With DFT-LDA, we obtain for Mg4NiRh [Cmmm] a density of states within about 0.2 eV of the Fermi energy of 0.392 states/eV per atom.
Calculations on indium gallium aluminum antimonide (In3Ga2Al2Sb7) [I-4m2, no. 119] with DFT-LDA yield a volume per atom of 30 Å³/atom.
Calculations on Be4Te3O [P-43m] with rMGGAC yield a harmonic mean of the directional hole effective masses of 0.380 m₀.
Calculations on strontium palladium oxide (Sr2PdO4) [Cmmm, no. 65] with r²SCAN+D3(BJ) yield a harmonic mean of the directional hole effective masses of 1.595 m₀.
With SevenNet-l3i5+D3(BJ) (machine-learned potential), we obtain for B2PSb [R3m, no. 160] (+1% axial strain in the [11-20] direction) (remark: without LO-TO splitting) a highest phonon wavenumber at q = 0 (without LO–TO splitting) of 724 1/cm.
Calculations on Sc2CaB2O7 [R32, no. 155] (at p = 2 GPa) with DFT (PBEsol) yield a volume per atom of 15 Å³/atom.
Calculations on Zn5CdS5Se [P3m1, no. 156] with PET-OMAD-S (machine-learned potential) yield a C44 of 24.31 GPa, a Poisson's ratio (Voigt–Reuss–Hill average) of 0.318, a polycrystalline longitudinal sound velocity of 4.871 km s⁻¹, an aggregate shear-wave velocity VS of 2.517 km s⁻¹ and a ΘD (elastic) of 306.0 K.
With DFT (PBEsol), we obtain for Cu2O3 [Fdd2] (remark: without LO-TO splitting) a highest phonon wavenumber at q = 0 (without LO–TO splitting) of 625 1/cm.